Calculated properties

[DFT (LDA)] PbO (Fm3̄m, cubic) (remark: doubtful: it includes the strain energy of another functional's geometry): relative total energy (Cmce phase taken as zero) = 142.9 meV atom⁻¹
[DFT-PBE] B3 ZnO, +2% biaxial strain in the (111) plane: lattice constant a = 4.656 Å, D_calc = 5.358 g/cc, avg. NN distance rNN = 2.008 Å, minimum first-shell distance around O = 2.008 Å, longest O–neighbour distance in the first coordination sphere = 2.019 Å, out-of-plane strain normal to (111) = -1.596 %; vs experiment: unstrained ZnO (zinc-blende, F-43m): a = 4.47 Å; unstrained ZnO (zincite, P63mc): density = 5.61 g/cm³
[rigid-ion Morse (force field)] ordered Ge₀.₂₅Si₀.₇₅O₂ (Cmmm, orthorhombic), -1.6% biaxial strain in the (001) plane: V/N = 8.5 A^3/atom
[DFT-r2SCAN] GeSb2Te4 (I-4m2): formation energy per atom = 0.01 eV atom⁻¹; vs experiment: GeSb2Te4 (layered tetradymite-like, R-3m): formation enthalpy = -79.14 kJ/mol (298 K, silver-saturated, extrapolated from 455-505 K, EMF of galvanic cells)
[HSE06@PBE] ZnIn₂Te₄ (I4̄, tetragonal), -0.8% biaxial strain in the (001) plane: calculated smallest direct gap = 1.432 eV; vs experiment: unstrained ZnIn2Te4 (I-4): smallest direct gap = 1.87 eV (reflectivity)
[PET-OMAD-S+D3(BJ) (machine-learned potential)] Cd₂SbTaAs₄ (Pmm2, orthorhombic): V/N = 26.5 A^3/atom
[DFT-PBEsol] Ba2PtAuAs2 (P-6m2): DOS near EF (about ±0.2 eV) = 0.363 states/eV per atom
[MACE-MPA-0+D3(BJ) (machine-learned potential)] InGa₄P₃As₂ (R3m, rhombohedral): bulk modulus B0 = 76 GPa
[DFT-r2SCAN] ordered Mg₀.₅Hg₀.₅S (P4/mmm, tetragonal): DOS near EF (about ±0.2 eV) = 0.190 states/eV per atom, average Fermi velocity = 5.129 10⁵ m/s, Hill shear modulus = 30.36 GPa, Hill-averaged Young's modulus = 80.75 GPa, elastic stiffness c11 = 129.5 GPa, elastic stiffness c12 = 47.19 GPa
[DFT-PBE] β-Si₃N₄: hole effective mass (harmonic mean over directions) = 1.002 m_0
[DFT-HSE06] Pb2ZrHfO6 (Cm), on the lattice of Pb2ZrTiO6: calculated smallest direct gap = 3.936 eV
[DFT (LDA)] WVS₃Se (P3m1, trigonal) (remark: doubtful: it includes the strain energy of another functional's geometry): formation energy per atom = -0.95 eV atom⁻¹